Calculated properties

| Formula | System | Theory | Remark | Result |
|---|---|---|---|---|
| Cu-site Li in amorphous Cu50Zr50 | site-averaged | PBEsol on r²SCAN geometries | not checked against measurements; a learned potential made the glass; only 1 site gave a value; sites were chosen for an easy hop of the host's atom | binding energy to a neighboring Cu vacancy (positive = attractive) 0.06 eV |
| P-4m2 GaAlAs2 doped with 1.4×10²¹ cm⁻³ Si (6.25% of the As sites) | ordered alloy, periodically repeated neutral dopants, lattice constants fixed at the undoped r2SCAN values, no SOC | r²SCAN | not checked against measurements | dopant-induced VB edge shift (host-core reference) 0.206 eV; unfolded weight at the valence band edge Ev 92 %; percentage contribution of silicon to the valence band maximum (VBM) 8.5 %; ΔE_CBM (doped minus undoped, host cores aligned) 0.117 eV; unfolded weight at the conduction band edge Ec 98 %; Si-projected weight of the conduction-band edge 1.8 % |
| gas-phase reaction IrI3 + NH3 → IrI2(NH2) + HI | - | transition-state theory on CCSD(T)//PBE0-D3(BJ) | not checked against measurements; a ground state's spin is unsure; the program warned about an electronic state; the products need a change of spin; the barrier from the reactants' complex may be much higher | log10 of the pseudo-first-order rate coefficient (s⁻¹) at 200 °C under 100 Pa of the co-reactant -3.8; log10 of the pseudo-first-order rate coefficient (s⁻¹) at 300 °C under 100 Pa of the co-reactant -2.7; log10 of the pseudo-first-order rate coefficient (s⁻¹) at 400 °C under 100 Pa of the co-reactant -1.8 |
| the gas-phase ligand exchange Mo(CH2CHCH2)Cp(CO)2 + AlI3 → MoCpI(CO)2 + Al(CH2CHCH2)I2 | - | ωB97X-D3(BJ) | - | d(Mo–I) of the new bond in the first product 2.61 Å; MBO of the newly formed Mo–I bond in product 1 1.13; Hirshfeld charge of Mo in the first product 0.35 e; distance between the newly bonded Al and C atoms in the second product 1.95 Å; Mayer bond order of the new Al-C bond in the second product 1.57; q_Hirshfeld(Al) in product 2 0.38 e |
| Si2N2O | recoiling Si atom, sinoite structure, axes c < b < a, bonded to 3 N and 1 O, 200-atom cell at 0 K, kicked along [0.4 -1 0.14], 32° from pointing at a bonded neighbour, on a line that passes 0.5 Å from the Si atom 3.0 Å ahead | r²SCAN molecular dynamics | - | maximum PKA displacement at a recoil energy of 42.8 eV 1.94 Å; maximum PKA displacement at a recoil energy of 51.4 eV 2.38 Å; maximum PKA displacement at a recoil energy of 56.3 eV 2.62 Å; maximum PKA displacement at a recoil energy of 61.6 eV 2.86 Å |
| reaction Co(Me-amd)2(g) + 1/2 (CH3)2NNH2(g) → Co(s) + 9/2 C2H4(g) + 11/6 N2(g) + 4/3 NH3(g) | Me-amd: N,N'-dimethylacetamidinate | ωB97M-V with measured sublimation enthalpies | this method missed its lab check | ΔHr at 298 K 0.13 eV |
| Al_In-H complex near the amorphous Al2O3/bixbyite In2O3(001) interface | 6.6 Å inside the bixbyite In2O3 layer, measured from interface 1 | TASK | one site in one model; one charge is only metastable; involves a charge at which the stack's own anions bond to each other; its depth differs with its charge; the same calculation in HSE06 missed its lab check | +3/+1 transition level above the VBM of bixbyite In2O3 -0.17 eV |
| splitting of surface-bound C2H4 into 2 surface-bound CH2 fragments on aluminum-terminated NiAl(100) | - | optB88-vdW//rev-vdW-DF2 | not checked against measurements | reaction energy with each species adsorbed separately -0.49 eV |
| Ca-substituted wurtzite ZnO (25% cation-site substitution) | (0001) epitaxial film, -2% biaxial strain, alloy modeled by one Zn36Ca12O48 SQS | HSE06 on r²SCAN+rVV10 geometries | this method missed its lab check | calculated band gap (counting any defect levels) 3.18 eV |
| GaSe-supported ZrSSe layer (S-Zr-Se bottom to top) in AbbA BaC registry | stacking written from the bottom layer up, anion sites capitalized, lattice mismatch fully accommodated by strain | LDA | not checked against measurements | van der Waals gap (distance between facing atomic planes) 3.023 Å; potential step ΔV (upper minus lower vacuum) -160.9 mV; interlayer shear mode frequency in the rigid-layer approximation 11.5 cm^-1; out-of-plane rigid-layer mode frequency 30.0 cm^-1 |
| amorphous HfO2 with a surface OH density of 6.7 nm⁻² | band of the bend of OH bonded to two Hf (the 2nd highest in wavenumber of 4 such; one mode per cell) at the reacting site before the step O-H* + HfCl4 → O-HfCl3* + HCl, in-plane cell area of 1.2 nm² | r²SCAN+rVV10 | not checked against measurements; one small patch, and a learned potential made the glass | per-cell infrared absorption intensity for light polarized normal to the surface 6.6 km/mol |
| interstitial Ga in amorphous LaAlO3 | charge state +2, EF at midgap, averaged over the lowest-energy site of each cell | DD-PBE0 on r²SCAN geometries | not checked against measurements; a learned potential made the glass; the glass settled further in some cells | formation energy with μ_Ga set to the energy of an isolated Ga atom -2.09 eV |